Calculated properties

cubic barium difluoride [Fm-3m], initial symmetry C2/m by RPA@r2SCAN -> ΔE vs. fluorite phase 0.760 meV atom⁻¹